Within r²SCAN, an isolated Pt solute atom in Ta4N5 (I4/m, #87) (remark: it replaces N; with a chemical potential of -1.02 eV for the replaced atom) is found to have a solution energy relative to the elemental solute of 2.96 eV. Within r²SCAN, a substitutional Te dopant next to a substitutional In dopant (TeSi–InSi) in diamond cubic elemental silicon (Fd-3m, #227) is found to have an association energy (energy released on pairing) for (In_{Si}–Te_{Si}) (q = +1) from In_{Si} (q = -1) + Te_{Si} (q = +2) of 1.32 eV. Within HSE, a randomly mixed alloy of YVxFe1−xO3 (x = 0.25) (Pnma, #62) is found to have a calculated band gap of 2.30 eV. A (011)-oriented surface of CaLaPdZn (Amm2, #38) (top layer a half-occupied layer of Ca, then Pd and, on the other side, top layer a half-occupied layer of Ca, then La) was studied in r²SCAN, where its surface energy averaged over both terminations equals 0.92 J/m² and its directionally averaged mean tensile surface stress f equals 0.7 N/m. A neutral vacancy on the Li sublattice (VLi) in ordered LiTa0.25Nb0.75O3 (R3, #146) (under Li-rich growth conditions, 3a site at x = 0, y = 0, z = 0.25) was studied in r²SCAN, where its formation energy before relaxation equals 5.94 eV. Within r²SCAN, the (101) surface of BaLa2ZnO5 (I4/mcm) (ending in half a plane of O over La) is found to have an E_CBM − ESS (lowest unoccupied surface state) of 0.28 eV and an isotropic surface stress f (tensile positive) of 0.2 N/m. Tm-site Mg (MgTm) in pyrochlore thulium dititanate (in the growth regime where the defect forms most readily) was studied in r2SCAN with HSE06 band edges, where its E_form at the VBM (q = +2) equals 0.88 eV and its E_form at the VBM (q = -1) equals 2.54 eV. Antisite Te on the Al sublattice (TeAl) in YAlTeO6 (P-31c, #163) was studied in HSE, where its (+3/+1) CTL above the VBM equals 2.64 eV and its (+3/+1) CTL below the CBM equals 3.00 eV. The (0001) surface of YHf2N3 (P-3m1) (ending in half a plane of Y over N) was studied in r²SCAN, where its isotropic surface stress f (tensile positive) equals 2.6 N/m. Within r2SCAN with HSE06 band edges, S-site P (PS) in α′-digallium trisulfide (Cc, #9) (4a site, fractional coordinates 0.36, 0.41, 0.12, growth limit where the defect forms most readily) is found to have an E_form (EF at midgap) of 0.69 eV. Within r²SCAN, a self-trapped electron in BaSi4O9 (P-6c2) is found to have a trapping energy of 0.03 eV, a level position below the CBM of 0.64 eV and a distortion energy E_dist of 0.61 eV. The (110) surface of Sr2AgCuO4 (P4/mmm) (ending in O over 2 Sr) was studied in r²SCAN, where its E_vac − EF equals 2.77 eV. Within HSE, As-site N (NAs) in Sr3As4 (Fdd2, #43) (16b (0.09, 0.33, 0.48)) is found to have a (+1/0) CTL above the VBM of 0.18 eV and a (+1/0) CTL below the CBM of 0.96 eV. Ti on In's site next to a vacancy of In in bixbyite In2O3 (Ia-3) was studied in HSE (remark: the host may rearrange around Ti_In–v_In(+1)), where its (+1/−2) CTL above the VBM equals 1.76 eV and its (+1/−2) CTL below the CBM equals 0.85 eV. Si on Al's site in CuAu-ordered GaAlN2 (P-4m2) was studied in DD-RSH-CAM, where its (+1/0) CTL above the VBM equals 4.75 eV and its (+1/0) CTL below the CBM equals 0.05 eV. A neutral vacancy on the Zn sublattice (VZn) in ordered Mg0.125Zn0.875O (Cm, #8) (under Zn-rich growth conditions, 2a site at x = 0.58, y = 0, z = 0.67) was studied in r²SCAN, where its defect formation energy equals 6.22 eV.